RPBE//r2SCAN+rVV10 predicts that the ligand transfer F* + Ga(CH3)3 → CH3* + GaF(CH3)2, which hands CH3 to a top Zr atom (originally bonded to 5 F and 3 O) on m-ZrO2(-111) fluorinated to 18.0 F per nm² (periodic surface cell, 1.33 nm² in area) (remark: not checked against measurements; the starting site has a lower form; the surface is metastable, as it has a lower form) has a binding energy of the reactant on the surface before reaction (negative if bound) of 0.27 eV, a reaction energy at infinite separation of both reactants and products of 1.07 eV, a reaction energy to the adsorbed products, referenced to the separated reactants, excluding desorption of 0.57 eV and a desorption energy (E_des) of the gas-phase product of 0.50 eV.
RPBE//r2SCAN+rVV10 gives the reaction OH* + aniline → NHPh* + H2O (surface group's replacement) on hydroxylated hexagonal La2O3(0001) surface with 10.0 OH/nm² (slab model with a 1.20 nm² lateral cell) (remark: not checked against measurements; a more strongly bound state lies off this path) a pre-reaction adsorption energy, negative when bound of 0.15 eV.
RPBE//r2SCAN+rVV10 gives the reaction Y-O-H* + SiMe3(NMe2) → Y-O-SiMe3* + HNMe2 (next cycle's ligand exchange; following O-H* + YCp3 → O-Y(C5H5)2* + CpH and then O-Y(C5H5)2* + H2O → O-Y(C5H5)(OH)* + CpH and then O-Y(C5H5)(OH)* + H2O → O-Y(OH)2* + CpH; the grafted Y is bonded to three O and one OH of the surface) on α-cristobalite SiO2(101) with 4.9 single silanols per nm² (1.63 nm² cell) (remark: not checked against measurements; a surface group had already gained or lost an atom, unlike in the equation; the reference surface relaxed to a lower form; the starting fragment isn't quite the equation's) a reactant Ead (negative for exothermic adsorption) of 0.07 eV, an energy of reaction ΔEr (reactants and products both separated) of -0.62 eV, a reaction energy at the best site found, after byproduct desorption and relative to the separated reactants of -0.84 eV, a ΔE_rxn from separated reactants to products still adsorbed on the surface of -0.51 eV and a desorption energy E_des of the gaseous product of -0.12 eV.
rev-vdW-DF2//r2SCAN+rVV10 gives the ligand transfer F* + PCl3 → Cl* + PFCl2, which hands Cl to a top Zn atom (originally bonded to 4 F and 1 O) on fluorinated wurtzite ZnO(10-10), with 11.9 F per nm² (1.34 nm² cell) (remark: not checked against measurements; the surface is metastable, as it has a lower form) a binding energy of the reactant on the surface before reaction (negative if bound) of -0.42 eV, a reaction energy to the adsorbed products, referenced to the separated reactants, excluding desorption of -0.35 eV and a reaction energy from the separated reactants to the separated products, in the surface's lowest form found of -0.80 eV.
RPBE//r2SCAN+rVV10 predicts that the etch step (*N)2(*NH)SiF + HF(g) → (*N)2SiF2···*NH2 (HF adding across the Si-N back bond (to *NH); biaxially strained by -4%) on β-Si3N4(0001) with 6.0 NH2 and 6.0 NH per nm² (1.38 nm² cell) (remark: not checked against measurements) has an initial-state adsorption energy Ead (negative for binding) of -0.53 eV.
RPBE//r2SCAN+rVV10 gives the ligand transfer O* + CF4 → O-CF3* + F*, which hands F to a top In atom (originally bonded to 5 O) on clean In2O3(111), bixbyite (D5_3) structure (periodic surface cell, 1.78 nm² in area) (remark: not checked against measurements) a binding energy of the reactant on the surface before reaction (negative if bound) of 0.20 eV.
HSE06-D3(BJ)//r2SCAN+rVV10 gives the reaction GeH3SiH3(g) + H* → GeH3* + SiH4(g) (exchange with a surface group; the molecule's Ge atom gives one of its own H atoms to the leaving group, and takes the surface's) at a surface Si atom on H-terminated Si(001)-(2×1) (simulation box cross-sectional area: 2.36 nm2) (remark: not checked against measurements) a reactant Ead (negative for exothermic adsorption) of -0.53 eV, an energy of reaction ΔEr (reactants and products both separated) of -0.39 eV, a ΔE_rxn from separated reactants to products still adsorbed on the surface of -0.62 eV and a desorption energy E_des of the gaseous product of 0.22 eV.
HSE06-D3(BJ)//r2SCAN+rVV10 predicts that the reaction O-GaEt2* + H2O2 → O-GaEt(OEt)* + H2O (oxidant's insertion; following O-H* + GaEt3 → O-GaEt2* + C2H6; the grafted Ga is bonded to one O and one OH of the surface) on hydroxylated (010) surface of β-Ga2O3 with terminal and bridging OH densities of 5.8 and 5.8 nm⁻², respectively (slab model with a 1.37 nm² lateral cell) (remark: not checked against measurements) has a pre-reaction adsorption energy, negative when bound of -0.97 eV, an E_rxn (separated products vs. separated reactants) of -4.21 eV, an E(separated products, best site found) − E(separated reactants) of -4.32 eV, a reaction energy to the adsorbed product state, referenced to the separated reactants, before desorption of -4.79 eV and an E_des of the gaseous product of 0.58 eV.